Calculated properties

HSE run on monoclinic ordered LiGeAs0.5P0.5 in Pm finished: max. Γ phonon freq. (computed cell) = 360.6 cm⁻¹
MACE-MPA-0 (machine-learned potential) run on Mg5ZnSSe2Te3 in Pm finished: VRH shear modulus G = 16.41 GPa, isotropic Young's modulus in the Voigt–Reuss–Hill (VRH) scheme = 43.54 GPa, max. Γ phonon freq. (computed cell) = 299.1 cm⁻¹, Zn6SSe2Te3–Mg6SSe2Te3 mixing energy (Pm endmembers as reference) = 18.72 meV/atom, VRH Poisson's ratio = 0.326, longitudinal sound velocity vl (polycrystalline) = 4.207 km s⁻¹
r²SCAN run on tetragonal ZnTi in P4/mmm finished: magnetization M = 0.42 μB per atom
WC run on trigonal ordered Ba0.5Sr0.5CdZn in P-3m1, at the lattice parameters of BaSrAg2Zn2 (remark: doubtful) finished: density of states within about 0.2 eV of the Fermi energy = 0.761 states/eV per atom
r²SCAN run on cubic Sc2CuPd in Fm-3m finished: ΔHf = -0.60 eV atom⁻¹
r²SCAN run on tetragonal Fe2CaSi2 in I4/mmm, +2% [100] uniaxial strain (remark: without LO-TO splitting) finished: highest phonon wavenumber at q = 0 (without LO–TO splitting) = 366 cm⁻¹
LDA run on In3GaSe3S in Cm, +1.5% uniaxial strain along [001] finished: theoretical Eg (direct) = 0.309 eV
r²SCAN run on cubic Mn7Pd in Fm-3m (remark: doubtful) finished: volume per atom = 15.0 A^3/atom